Computed values

crystal  space group  method  heat of formation [eV atom⁻¹]
CdSnSTe  Cm  PET-OMat-S (machine-learned potential)  -0.35